Q: What does r2SCAN give for the Ir/TaN/Ir trilayer of fcc Ir(111) and rock-salt TaN(001), the TaN being 4 atomic planes thick (listed from the bottom up, matched at 15:10:15 surface cells, strained by up to 1.5%, each crystal's close-packed rows turned from the last one's by 4° then 4°, the two leads twinned) (remark: an idealized interface)?
A: The bottom Ir net Bader charge per unit interface area is -5.7 e/nm², the areal Bader charge density of the TaN is 11.3 e/nm² and the net Bader charge per unit area of the upper Ir is -5.7 e/nm².

Q: What does r2SCAN give for the fcc Ir(111)–fcc Ir(111) contact with a bcc Mo(110) interlayer 7 monolayers thick (listed from the bottom up, matched at 15:14:15 surface cells, strained by up to 1.4%, each crystal's close-packed rows turned from the last one's by 11° then 11°, the two leads aligned) (remark: an idealized interface)?
A: The bottom Ir net Bader charge per unit interface area is -4.9 e/nm², the net charge per unit area of the Mo from Bader analysis is 9.8 e/nm² and the net Bader charge per unit area of the upper Ir is -4.9 e/nm².

Task: estimate the r2SCAN result for fcc Ir(111) / ≈5 Å melt-quenched a-TiN / fcc Ir(111) (the lowest in energy of 3 small samples, listed from the bottom up, close-packed rows parallel, the two leads aligned) (remark: a learned potential made the glass; the film has reacted with the leads).
Answer: bottom Ir net Bader charge per unit interface area -4.0 e/nm², areal Bader charge density of the TiN 6.9 e/nm² and net Bader charge per unit area of the upper Ir -2.9 e/nm²

Task: estimate the r2SCAN result for the fcc Ir(111)–fcc Ir(111) contact with a bcc W(110) interlayer 4 monolayers thick (listed from the bottom up, matched at 15:14:15 surface cells, strained by up to 1.8%, each crystal's close-packed rows turned from the last one's by 11° then 11°, the two leads aligned) (remark: an idealized interface).
Answer: bottom Ir net Bader charge per unit interface area -5.2 e/nm², net charge per unit area of the W from Bader analysis 10.3 e/nm² and net Bader charge per unit area of the upper Ir -5.2 e/nm²